Computed values

Within HSE06, Y4In2O (space group I4/mmm) is found to have a calculated Eg of 0.00 eV.

Sc4C2SbTe (space group P-6m2) was studied in PBEsol, where its calculated Eg equals 0.00 eV.

CaMgAsBr (space group P4/nmm) was studied in TASK, where its calculated Eg equals 2.52 eV.

Within LAK, CaYIrRh3 (space group R3m) (shear strain of +3.6% between the [0001] and [1-100] directions) is found to have a calculated Eg of 0.00 eV.

ordered InP0.6Sb0.4 (space group I-4m2) was studied in M06, where its calculated Eg equals 0.63 eV.

SrAuSi (space group Pmma) was studied in r2SCAN, where its calculated Eg equals 0.00 eV.

Within r²SCAN+D3(BJ), InGaSSe (space group Cm) (-1.5% biaxial strain in the (001) plane) is found to have a calculated Eg of 1.65 eV.

Within HSE12s, AuBO2 (space group C2/m) (using the AgBO2 cell parameters) is found to have a calculated Eg of 2.61 eV.